| compound | symmetry | system | theory | remark | result |
|---|---|---|---|---|---|
| orthorhombic ZrSi2O6 | C222, No. 21 | external pressure of 1.5 GPa | r2SCAN | doubtful | harmonic average of the effective mass of holes over crystal directions 1.884 m₀ |
| pyrite-type magnesium difluoride | - | external pressure of 20 GPa | r2SCAN | doubtful | harmonic average of the effective mass of holes over crystal directions 2.669 m₀ |
| rhombohedral La2PbHfO6 (lanthanum lead hafnium oxide) | R-3, No. 148 | external pressure of 8 GPa | PBE | - | harmonic average of the effective mass of holes over crystal directions 0.876 m₀ |
| cubic perovskite lanthanum aluminum oxide | - | biaxial ε∥ = -2%, (111) plane | r2SCAN | doubtful | harmonic average of the effective mass of holes over crystal directions 0.911 m₀ |
| monoclinic Hf3Si3N8 | C2, No. 5 | - | PBEsol | doubtful | harmonic average of the effective mass of holes over crystal directions 1.327 m₀ |
| monoclinic NaLiP2Se4 | Cm, No. 8 | with the lattice vectors of NaLiAs2Se4 | PBEsol+D3 | - | harmonic average of the effective mass of holes over crystal directions 0.150 m₀ |
| tetragonal RbH8InN4 | P4/n, No. 85 | biaxial ε∥ = +1.5%, (001) plane | PBEsol | - | harmonic average of the effective mass of holes over crystal directions 2.946 m₀; strain energy -0.158 meV per atom; mean in-plane stress σ∥ (positive = tensile) 0.066 GPa |
| spinel CdIn2O4 | Fd-3m | - | LDA | doubtful | harmonic average of the effective mass of holes over crystal directions 3.211 m₀ |
| orthorhombic Pb2HfTiO6 (lead hafnium titanium oxide) | Pmm2, No. 25 | -1% uniaxial strain parallel to [010] | PBEsol | - | harmonic average of the effective mass of holes over crystal directions 0.487 m₀; strain energy 0.942 meV per atom; σ_uniaxial (tensile > 0) -2.111 GPa |
| tetragonal PbAl2TiO6 (lead aluminum titanium oxide) | P4/mmm, No. 123 | external pressure of 5 GPa | mBJ | - | harmonic average of the effective mass of holes over crystal directions 0.429 m₀ |
| NaCu3O2 | R-3m | at 2.5 GPa | PBE+D3(BJ) | doubtful | harmonic average of the effective mass of holes over crystal directions 0.828 m₀ |
| orthorhombic Sr2BiTaO6 (strontium bismuth tantalum oxide) | Pmm2, No. 25 | with the lattice vectors of Ba2BiTaO6 | PBE | doubtful | harmonic average of the effective mass of holes over crystal directions 1.159 m₀ |
| SrCdS2O8 | Amm2 | on the lattice of CaCdS2O8 | PBEsol+D3(BJ) | doubtful | harmonic average of the effective mass of holes over crystal directions 2.748 m₀ |
| rhombohedral Mg2CaHgO4 (magnesium calcium mercury oxide) | R3m, No. 160 | external pressure of 5 GPa | PBE+D3(BJ) | doubtful | harmonic average of the effective mass of holes over crystal directions 1.517 m₀ |
| tetragonal Ge2SnTiO6 | P4/mmm, No. 123 | - | revTPSS | - | harmonic average of the effective mass of holes over crystal directions 1.295 m₀ |
| monoclinic CuTe2I | P21/c, No. 14 | applied [001]–[010] shear of +4.5% | PBE+D3(BJ) | doubtful: it relaxed to a cell whose proportions differ from the given one's by over 8% | harmonic average of the effective mass of holes over crystal directions 0.792 m₀; strain energy 2.915 meV per atom; shear stress component 0.706 GPa |